Simulation summary

With vdW-DF2, we obtain for CF on the bare iridium (111) surface (associative (non-dissociative) adsorption at 0.98 nm⁻²) a shortest bond from adsorbate C to surface Ir of 2.05 Å.